Computed values

CoGaIrV [F-43m, no. 216]
functional: N12
formation energy: -0.5 eV/atom

Ca₅Cd₄Sn [P4/mmm, no. 123]
functional: r2SCAN+SOC
remark: doubtful: it includes the strain energy of another functional's geometry
formation energy: -0.4 eV/atom

ZrCd2Sb [I-4m2], on the lattice of ZrZn2Sb
functional: HSE06
computed energy gap: 0.0 eV

Fe₆Ni₂PdPt [P4mm, no. 99], (001) biaxial strain, ε = -1.5%
functional: PBEsol
lattice strain Δd/d0 of the (001) planes: 2.022 %

Ag₄PtSr [P-6m2, no. 187]
functional: PBEsol
near-Fermi-level density of states (DOS, window half-width ≈ 0.2 eV): 0.298 states/eV per atom

Bi₂LiNaO₁₂Ti₄ [Amm2, no. 38]
functional: HSE06
formation energy: -2.6 eV/atom

C₃GePb₈ [P3m1, no. 156]
functional: mBEEF
near-Fermi-level density of states (DOS, window half-width ≈ 0.4 eV): 0.428 states/eV per atom

H₈Si [I-4m2, no. 119]
functional: HSE06+D3
remark: without LO-TO splitting
top zone-centre optical mode: 4339 cm⁻¹

CaCuRbS₂ [Cmme, no. 67]
functional: PET-OMAD-S (machine-learned potential)
formation energy: -1.2 eV/atom

NaAgMnTe2 [Cm], at 1 GPa
functional: HSE06
maximum site-projected spin moment: 4.452 μ_B

CuO₆SrTe [P-31c, no. 163]
functional: PBEsol
formation energy: -1.4 eV/atom

OTa [I-4m2, no. 119], constrained to the VO lattice
functional: rSCAN
near-Fermi-level density of states (DOS, window half-width ≈ 0.4 eV): 0.790 states/eV per atom

VS2 [P42/mnm]
functional: PBEsol
remark: doubtful: the cell is unstable against strain in DFT
elastic constant C11: 84.28 GPa
elastic constant C12: 197.2 GPa
elastic constant C13: 65.04 GPa
elastic constant C33: 187.1 GPa
elastic constant C44: 73.93 GPa

AlCo₂W [Fm-3m, no. 225]
functional: LDA
near-Fermi-level density of states (DOS, window half-width ≈ 0.2 eV): 1.125 states/eV per atom
mean Fermi speed: 2.153 10⁵ m/s
spin polarization near the Fermi level: -46.12 %
maximum site-projected spin moment: 0.655 μ_B

O₁₁Sc₂Si₄ [P-1, no. 2], under uniaxial strain of +1.6% in the [100] direction
functional: LDA
conduction-band effective mass: 1.95 mₑ

Ca2Fe2N3 [C2/m]
functional: PBEsol
formation energy: -0.7 eV/atom